Computed values

[r²SCAN] K2PdSi5S12 (space group P4/n), P on S's site: room-temperature spectral width of the acceptor emission = 0.38 eV
[the study of a defect (r²SCAN+rVV10, along one configuration coordinate)] Ge1 O1 Se2 Sr1 (space group P212121), As atom occupying a Se lattice site (As_Se): room-temperature spectral width of the acceptor emission = 0.38 eV, Huang–Rhys parameter S of the defect center = 13.4
[the study of a defect (r²SCAN, along one configuration coordinate)] Be1 Se2 Zn1 (space group Pna21), As atom occupying a Se lattice site (As_Se): room-temperature spectral width of the acceptor emission = 0.35 eV, Huang–Rhys parameter S of the defect center = 9.9
[r²SCAN+rVV10] Al1 Cu1 Ga1 Li1 S4 (space group P2221), P atom occupying a S lattice site (P_S): room-temperature spectral width of the acceptor emission = 0.24 eV
[the study of a defect (r²SCAN, along one configuration coordinate)] Cu1 Li1 S4 Si1 Zn1 (space group Pc), Ni atom occupying a Cu lattice site (Ni_Cu): room-temperature spectral width of the acceptor emission = 0.31 eV, Huang–Rhys parameter S of the defect center = 7.4
[the study of a defect (r²SCAN+rVV10, along one configuration coordinate)] (CH4)(S8) (space group P4/n), P atom occupying a S lattice site (P_S): room-temperature spectral width of the acceptor emission = 0.20 eV, Huang–Rhys parameter S of the defect center = 3.2
[the study of a defect (r²SCAN+rVV10, along one configuration coordinate)] RhSnBr5 (space group P21), In on Sn's site (remark: relaxed again to a volume 8% smaller than its try's): room-temperature spectral width of the acceptor emission = 0.19 eV
[the study of a defect (r²SCAN+rVV10, along one configuration coordinate)] As2 I9 Sc1 (space group P1), Ge atom occupying an As lattice site (Ge_As): room-temperature spectral width of the acceptor emission = 0.33 eV, Huang–Rhys parameter S of the defect center = 20.8